r²SCAN predicts that Ta impurity at the bcc-Mo Σ11(113)[11̄0] STGB (Mo-site substitution, d = 2.7 Å from the GB plane, GB area per solute 0.99 nm²) (remark: this method missed its lab check) has an energy of the segregated solute minus that of the solute on a substitutional site in bulk Mo of -0.06 eV.